{"compound": "Ga₃Al₃N₃As₂P", "space_group": "No. 157", "system": "-1.2% biaxial strain in the (0001) plane", "method": "r2SCAN", "volume [Å³ per atom]": 15.9}
{"compound": "PbSi3C4", "space_group": "Pmm2", "system": "on the lattice of SnSi3C4", "method": "r²SCAN+D3(BJ)", "calculated energy gap [eV]": 1.15}
{"compound": "W₃MoSe₄Te₄", "space_group": "No. 25", "system": "-2% uniaxial strain along [001]", "method": "PBE+D3(BJ)", "calculated energy gap [eV]": 0.69}
{"compound": "CdZnS2", "space_group": "Cm", "system": "+3.6% shear strain between [100] and [010]", "method": "PBE", "calculated smallest direct gap [eV]": 1.516}
{"compound": "InBNAs", "space_group": "P3m1", "system": "at 2 GPa", "method": "PBEsol", "average DOS within approximately ±0.2 eV of the Fermi level [states/eV per atom]": 0.385}
{"compound": "Fe₆PtAu", "space_group": "No. 123", "method": "PBEsol", "volume [Å³ per atom]": 12.6}
{"compound": "GeC", "space_group": "No. 194", "system": "at 0.5 GPa", "method": "rev-vdW-DF2", "lowest optical-branch frequency at the BZ center (negative for an imaginary mode) [cm⁻¹]": -27.92}
{"compound": "In3Al2As5", "space_group": "Imm2", "method": "PBE", "electron band mass [m_e]": 0.04}